{"formula": "H abstraction from SiH2N(C(CH3)(NCH3))(CH3)* by the Si-terminated IrSi(011) surface (lattice constants b < a < c) to give SiHN(C(CH3)(NCH3))(CH3)* and H*", "xc": "r2SCAN+rVV10//rev-vdW-DF2", "remark": "the same calculation in rev-vdW-DF2 missed its lab check; the saddle has no imaginary mode on a rigid slab; the barrier may be too low, as DFT didn't follow the whole path", "activation barrier from the adsorbed reactant [eV]": 0.42}
{"formula": "Ti(CH2)* → Ti* + CH2* step on aluminum-terminated Al3Ti(110)", "xc": "RPBE//rev-vdW-DF2", "remark": "the program warned about an electronic state", "activation barrier from the adsorbed reactant [eV]": 0.73}
{"formula": "HI* → H* + I* on I-precovered Rh(111) (6.0 I atoms/nm²)", "case": "slab area 1.01 × 10⁻¹⁴ cm² per cell", "xc": "rev-vdW-DF2", "remark": "this method missed its lab check on clean surfaces' barriers; the saddle is mainly another motion than the bond's breaking", "activation barrier from the adsorbed reactant [eV]": 0.18, "reverse activation barrier from the separately adsorbed products [eV]": 1.11}
{"formula": "the reaction CHCHCHCHCCC* → CCHCHCHCCC* + H* on Mo(110)", "xc": "rev-vdW-DF2", "remark": "this method missed its lab check", "activation barrier from the adsorbed reactant [eV]": 0.42}
{"formula": "CO2* → CO* + O* on Ru(0001) with 9.8 × 10¹⁴ O atoms/cm² present beforehand", "case": "slab area 1.02 × 10⁻¹⁴ cm² per cell", "xc": "r2SCAN+rVV10//rev-vdW-DF2", "remark": "the same calculation in rev-vdW-DF2 missed its lab check on clean surfaces' barriers", "activation barrier from the adsorbed reactant [eV]": 0.80, "reverse activation barrier from the separately adsorbed products [eV]": 1.42, "energy of the transition state relative to the gas-phase reactant [eV]": 0.52}
{"formula": "reaction SiH2I2* → SiH2I* + I* on Si-terminated ZrSi2(021) (axes c < a < b)", "xc": "rev-vdW-DF2", "remark": "this method missed its lab check", "activation barrier from the adsorbed reactant [eV]": 0.02, "energy of the transition state relative to the gas-phase reactant [eV]": -0.68}
{"formula": "reaction AlH* → Al* + H* on the Al/Ni-terminated NiAl(110) surface", "xc": "rev-vdW-DF2", "remark": "this method missed its lab check", "activation barrier from the adsorbed reactant [eV]": 0.59}
{"formula": "the reaction HCO* → CO* + H* on Co(0001)", "xc": "r2SCAN+rVV10//rev-vdW-DF2", "remark": "the same calculation in rev-vdW-DF2 missed its lab check; the saddle is mainly another motion than the bond's breaking", "activation barrier from the adsorbed reactant [eV]": 0.28}
{"formula": "loss of one H atom from adsorbed CH3NH to the Al/Rh-terminated RhAl(110) surface, leaving CH2NH* and H*", "xc": "optB88-vdW//rev-vdW-DF2", "remark": "the same calculation in rev-vdW-DF2 missed its lab check", "activation barrier from the adsorbed reactant [eV]": 0.88}
{"formula": "loss of one H atom from adsorbed CHNH to the Al/Ir-terminated IrAl(110) surface, leaving CNH* and H*", "xc": "rev-vdW-DF2", "remark": "this method missed its lab check", "activation barrier from the adsorbed reactant [eV]": 1.14}
{"formula": "dissociation of adsorbed CH3NH into CH2NH* and H* on Si-terminated t-WSi2(112) (tetragonal)", "xc": "RPBE//rev-vdW-DF2", "activation barrier from the adsorbed reactant [eV]": 1.39}
{"formula": "SiCl2N(CH3)2* → SiClN(CH3)2* + Cl* step on the Ni-terminated δ-Ni2Si(100) slab (axes b < a < c)", "xc": "optB88-vdW//rev-vdW-DF2", "remark": "the same calculation in rev-vdW-DF2 missed its lab check", "activation barrier from the adsorbed reactant [eV]": 0.32}
{"formula": "the reaction SiClF* → SiCl* + F* on Si-terminated C49-TiSi2(021) (axes a < c < b)", "xc": "optB88-vdW//rev-vdW-DF2", "remark": "the same calculation in rev-vdW-DF2 missed its lab check", "activation barrier from the adsorbed reactant [eV]": 0.86}
{"formula": "CH3CH* → CH3* + CH* on N/Ti-terminated TiN(100)", "xc": "r2SCAN+rVV10//rev-vdW-DF2", "remark": "the same calculation in rev-vdW-DF2 missed its lab check", "activation barrier from the adsorbed reactant [eV]": 1.37}
{"formula": "loss of one Cl atom from adsorbed SiClCH3 to the Ni/Si-terminated NiSi(111) surface, leaving SiCH3* and Cl*", "xc": "r2SCAN+rVV10//rev-vdW-DF2", "remark": "the same calculation in rev-vdW-DF2 missed its lab check", "activation barrier from the adsorbed reactant [eV]": 0.21}
{"formula": "the reaction AlH* → Al* + H* on Al/Sc-terminated Al3Sc(111)", "xc": "r2SCAN+rVV10//rev-vdW-DF2", "remark": "the same calculation in rev-vdW-DF2 missed its lab check", "activation barrier from the adsorbed reactant [eV]": 0.41}